First-principles data

We ran binary-encounter-Bethe (BEB) theory on Hartree-Fock orbitals with an ωB97M-V threshold on gaseous SiCl2(thf) (name: dichloro(tetrahydrofuran)silicon) (remark: not checked against measurements) and found that its total cross section for ionization by electron impact at 10 eV is 0.453 Å², its total cross section for ionization by electron impact at 12 eV is 1.06 Å², its total cross section for ionization by electron impact at 15 eV is 3.07 Å², its total cross section for ionization by electron impact at 20 eV is 7.40 Å², its total cross section for ionization by electron impact at 30 eV is 13.8 Å² and its total cross section for ionization by electron impact at 50 eV is 19.2 Å².
We ran binary-encounter-Bethe (BEB) theory on Hartree-Fock orbitals with an ωB97M-V threshold on gaseous AuBr2 (name: gold dibromide) (remark: not checked against measurements; Hartree-Fock's electronic state may differ from DFT's) and found that its total cross section for ionization by electron impact at 10 eV is 0.0143 Å², its total cross section for ionization by electron impact at 12 eV is 0.326 Å², its total cross section for ionization by electron impact at 15 eV is 2.03 Å², its total cross section for ionization by electron impact at 20 eV is 5.03 Å², its total cross section for ionization by electron impact at 30 eV is 8.90 Å² and its total cross section for ionization by electron impact at 50 eV is 11.8 Å².
We ran binary-encounter-Bethe (BEB) theory on Hartree-Fock orbitals with an ωB97M-V threshold on gaseous Si(iBu)F2 (name: difluoro(isobutyl)silicon) (remark: not checked against measurements) and found that its total cross section for ionization by electron impact at 10 eV is 0.194 Å², its total cross section for ionization by electron impact at 12 eV is 0.412 Å², its total cross section for ionization by electron impact at 15 eV is 1.19 Å², its total cross section for ionization by electron impact at 20 eV is 3.81 Å², its total cross section for ionization by electron impact at 30 eV is 8.58 Å² and its total cross section for ionization by electron impact at 50 eV is 13.0 Å².
When gaseous AlMe3(CO) (name: carbonyltrimethylaluminium) is calculated with binary-encounter-Bethe (BEB) theory on Hartree-Fock orbitals with an ωB97M-V threshold (remark: not checked against measurements), the total cross section for ionization by electron impact at 10 eV is 0.160 Å², the total cross section for ionization by electron impact at 12 eV is 0.832 Å², the total cross section for ionization by electron impact at 15 eV is 2.19 Å², the total cross section for ionization by electron impact at 20 eV is 5.58 Å², the total cross section for ionization by electron impact at 30 eV is 10.4 Å² and the total cross section for ionization by electron impact at 50 eV is 14.3 Å².
When gaseous NBr3 (name: nitrogen tribromide) is calculated with binary-encounter-Bethe (BEB) theory on Hartree-Fock orbitals with an ωB97M-V threshold (remark: not checked against measurements), the total cross section for ionization by electron impact at 10 eV is 0.0448 Å², the total cross section for ionization by electron impact at 12 eV is 0.547 Å², the total cross section for ionization by electron impact at 15 eV is 2.49 Å², the total cross section for ionization by electron impact at 20 eV is 5.71 Å², the total cross section for ionization by electron impact at 30 eV is 9.75 Å² and the total cross section for ionization by electron impact at 50 eV is 12.8 Å².
When gaseous MoCl5(NMe3) (name: pentachloro(trimethylamine)molybdenum) is calculated with binary-encounter-Bethe (BEB) theory on Hartree-Fock orbitals with an ωB97M-V threshold (remark: not checked against measurements; its ionization threshold is unsure; Hartree-Fock's electronic state may differ from DFT's), the total cross section for ionization by electron impact at 10 eV is 0.305 Å², the total cross section for ionization by electron impact at 12 eV is 0.923 Å², the total cross section for ionization by electron impact at 15 eV is 3.57 Å², the total cross section for ionization by electron impact at 20 eV is 10.3 Å², the total cross section for ionization by electron impact at 30 eV is 19.8 Å² and the total cross section for ionization by electron impact at 50 eV is 27.8 Å².
We ran binary-encounter-Bethe (BEB) theory on Hartree-Fock orbitals with an ωB97M-V threshold on gaseous SbH2(vinyl) (name: dihydrido(vinyl)antimony) (remark: not checked against measurements) and found that its total cross section for ionization by electron impact at 10 eV is 0.178 Å², its total cross section for ionization by electron impact at 12 eV is 0.912 Å², its total cross section for ionization by electron impact at 15 eV is 2.48 Å², its total cross section for ionization by electron impact at 20 eV is 4.88 Å², its total cross section for ionization by electron impact at 30 eV is 8.05 Å² and its total cross section for ionization by electron impact at 50 eV is 10.1 Å².
When gaseous Hf(OMe)4(NHMe2) (name: (dimethylamine)tetramethoxohafnium) is calculated with binary-encounter-Bethe (BEB) theory on Hartree-Fock orbitals with an ωB97M-V threshold (remark: not checked against measurements; Hartree-Fock's electronic state may differ from DFT's), the total cross section for ionization by electron impact at 10 eV is 0.245 Å², the total cross section for ionization by electron impact at 12 eV is 1.05 Å², the total cross section for ionization by electron impact at 15 eV is 3.35 Å², the total cross section for ionization by electron impact at 20 eV is 9.11 Å², the total cross section for ionization by electron impact at 30 eV is 18.5 Å² and the total cross section for ionization by electron impact at 50 eV is 27.1 Å².